Simulation summary

| crystal | space group | case | method | remark | a$_{iso}$(¹⁴N) [MHz] | b(¹⁴N) in A∥ = a + 2b [MHz] |
|---|---|---|---|---|---|---|
| beta-silicon nitride | P6$_3$/m | $\mathrm{Al_{Si}}$-$\mathrm{H_{i}}$, charge -1, spin 1/2, about Cs symmetry, nucleus: N with 2 Si at 1.70 Å and 1 Al at 1.84 Å, 2.37 Å from the atom with the most spin | r2SCAN on HSE06 geometries | this charge is never the stable one; in a test radical the isotropic part was over 25% off the all-electron value | 10.6 | 4.23 |